Calculated properties

Formula, Case, Functional, Remark, IR intensity per cell with the field normal to the surface [km/mol]
α-cristobalite SiO2(101) with a single-silanol density of 4.9 nm⁻², "band of the bend of OH bonded to Si (mixed with the Si-O stretch of OH bonded to Si; one mode per cell) at the reacting site before the step O-HfBr3* + H2S → O-HfBr2(SH)* + HBr (earlier: HfBr4 binds at O-H and loses Br as HBr), 1.6 nm² surface cell", HSE06-D3(BJ), not checked against measurements, 43